With r2SCAN ΔSCF on r2SCAN+rVV10 geometries, we obtain for a surface Co atom (bonded to 9 Co, and to S of the adsorbate; 0.1 Å above the adsorbate-free surface's top heavy atom; one of 3 alike) beside reacted COS (split into CO (on Co) and S (on Co)) on bare Co(0001) surface (coverage 1.19 per nm²) (remark: its lab check passed, but had no case like this; other products may be lower; about the mean of a spin-split line) a Co 2p3/2 CLS relative to the substrate component of -0.08 eV, an initial-state contribution to the substrate-referenced cobalt 2p3/2 binding-energy shift of -0.05 eV and a final-state relaxation term in BE(Co 2p3/2) − BE(substrate Co 2p3/2) of -0.03 eV. Calculations on a Co atom (bonded to 5 C and Co, and to Al of the surface) of intact adsorbed dicobalt hexacarbonyl tert-butylacetylene on bare α-Al2O3(0001) (coverage 0.73 per nm²) with PBEsol ΔSCF on r2SCAN+rVV10 geometries (remark: not checked against measurements; a bond of the surface opens; less sure, as electrons probably drifted into a level that the hole pulls down; less sure for a transition metal in a compound) yield a core-level Co 2p3/2 binding-energy shift (relative to Co bonded to 5 C and Co in gaseous CCTBA) of -0.06 eV. Calculations on a Co atom (bonded to 7 C, and to Ir of the surface) of intact adsorbed CoCp(CO)2 on p(2×2)-O/Ir(111) (0.25 ML, fcc hollow) (coverage 0.98 per nm²) with r2SCAN ΔSCF on r2SCAN+rVV10 geometries (remark: not checked against measurements; at best metastable, as a reacted form is lower; a bond of the surface opens; less sure for a transition metal in a compound) yield a core-level Co 2p3/2 binding-energy shift (relative to Co bonded to 7 C in gaseous CoCp(CO)2, after adding the adsorbate-free surface's work function) of -1.81 eV, an initial-state part of the Co 2p3/2 shift (relative to Co bonded to 7 C in gaseous CoCp(CO)2, after adding the adsorbate-free surface's work function) of 1.50 eV and a final-state (screening) part of the Co 2p3/2 shift (relative to Co bonded to 7 C in gaseous CoCp(CO)2, after adding the adsorbate-free surface's work function) of -3.31 eV.